Simulation summary

Ag2ZnGeTe4 in I-42m by DFT-r2SCAN → density of states within about 0.2 eV of the Fermi level 0.060 states/eV per atom
TiIr2B4 in Immm by BLYP → density of states within about 0.2 eV of the Fermi level 0.313 states/eV per atom
Mo3NbCN3 in Amm2, at the lattice parameters of Zr3NbCN3 by WC → density of states within about 0.2 eV of the Fermi level 0.743 states/eV per atom
rutile-type IrO2, +1.12% shear, axes [100] and [001] by r²SCAN+SOC → density of states within about 0.2 eV of the Fermi level 0.455 states/eV per atom, energy relative to the unstrained cell 0.481 meV/atom, shear stress 1.291 GPa
AuAgCu2In2 in P3m1 by DFT-PBEsol → density of states within about 0.2 eV of the Fermi level 0.234 states/eV per atom
Ti5Al3 in Cmmm by TM → density of states within about 0.2 eV of the Fermi level 0.858 states/eV per atom
beta-Zr by DFT-r2SCAN → density of states within about 0.2 eV of the Fermi level 1.790 states/eV per atom, mean Fermi velocity 4.163 10⁵ m/s
MoCo7 in Pmmm by DFT-PBEsol → density of states within about 0.2 eV of the Fermi level 1.295 states/eV per atom, spin polarisation near the Fermi level -39.77 %, largest spin moment on one atom 1.605 μB
MnRuSi4 in P4/mmm by EV93 → density of states within about 0.2 eV of the Fermi level 0.473 states/eV per atom
Ru3RhCo6 in P3m1, +4.5% uniaxial strain along [1-100], other dimensions held by DFT-r2SCAN → density of states within about 0.2 eV of the Fermi level 1.024 states/eV per atom, spin polarisation near the Fermi level -15.94 %, largest spin moment on one atom 2.070 μB
MoReS4 in P-6m2, 1 GPa by DFT (LDA) → density of states within about 0.2 eV of the Fermi level 0.624 states/eV per atom, largest spin moment on one atom 0.000 μB
Sr3RuO6 in C2/m, -1.5% uniaxial strain parallel to [100] by TM → density of states within about 0.2 eV of the Fermi level 0.447 states/eV per atom, spin polarisation near the Fermi level 99.71 %, largest spin moment on one atom 1.336 μB
hexagonal ZrO, 10 GPa by DFT-HSE06 → density of states within about 0.2 eV of the Fermi level 0.015 states/eV per atom
Sc2SiSe in Cmcm by SOGGA11 → density of states within about 0.2 eV of the Fermi level 0.547 states/eV per atom
Pt2CoAl4 in P4/mmm by HISS → density of states within about 0.2 eV of the Fermi level 0.210 states/eV per atom, spin polarisation near the Fermi level 24.23 %, shear modulus (Hill average) 74.94 GPa, Young's modulus (Hill average) 194.6 GPa, elastic constant C11 288.5 GPa, elastic constant C12 68.48 GPa
GeSb2Te4 in R-3m, under biaxial strain of +1.5% in the (0001) plane by DFT-r2SCAN → density of states within about 0.2 eV of the Fermi level 0.387 states/eV per atom, mean in-plane stress, positive in tension 0.903 GPa
La2Ir3RhGe4 in P-4m2 by DFT-PBEsol (remark: doubtful: the k-mesh, or the interpolation on it, may be too coarse) → density of states within about 0.2 eV of the Fermi level 0.572 states/eV per atom
CaCuO2 in Cmmm by DFT-PBEsol → density of states within about 0.2 eV of the Fermi level 0.271 states/eV per atom, shear modulus (Hill average) 45.91 GPa, Young's modulus (Hill average) 122.9 GPa, Poisson's ratio (Hill average) 0.338, longitudinal speed of sound in a polycrystal 6.204 km/s, transverse speed of sound in a polycrystal 3.067 km/s
ScAg5 in C2/m, under biaxial strain of -1% in the (010) plane by HSEsol → density of states within about 0.2 eV of the Fermi level 0.356 states/eV per atom, energy relative to the unstrained cell 0.372 meV/atom, mean in-plane stress, positive in tension -0.618 GPa
CdAu5P in P4/mmm by DFT-r2SCAN → density of states within about 0.2 eV of the Fermi level 0.350 states/eV per atom
LuGaAl2O6 in P4/mmm by DFT-PBEsol → density of states within about 0.2 eV of the Fermi level 0.339 states/eV per atom
VRh in P4/mmm, +2.25% shear strain between [110] and [001] by DFT (LDA) → density of states within about 0.2 eV of the Fermi level 1.062 states/eV per atom, mean Fermi velocity 4.536 10⁵ m/s, energy relative to the unstrained cell 2.914 meV/atom, shear stress 3.198 GPa
Ta2SnTe6 in C2/m by optB86b-vdW → density of states within about 0.2 eV of the Fermi level 0.485 states/eV per atom
V4FeSe4 in I4/m by DFT-PBEsol → density of states within about 0.2 eV of the Fermi level 0.711 states/eV per atom, spin polarisation near the Fermi level -0.44 %, largest spin moment on one atom 1.435 μB